DFT results

formula, system, theory, remark, calculated mean energy of the lowest minority-spin Cd p level in the gap (above the valence band edge) [eV], calculated bottom of the lowest minority-spin Cd p level in the gap (above the valence band edge) [eV], calculated top of the lowest minority-spin Cd p level in the gap (above the valence band edge) [eV], filling of the lowest minority-spin Cd p level in the gap [%], share on Cd of the lowest minority-spin Cd p level in the gap [%]
P63mc 4H-SiC with 1.56% substitution of C by Cd (7.6×10²⁰ cm⁻³), "ordered neutral h-site dopants, 4 Si neighbors, undoped-host lattice (r2SCAN), site sym. 3m, w/o SOC", TASK on r2SCAN geometries, not checked against measurements, 1.92, 1.84, 1.97, 100, 29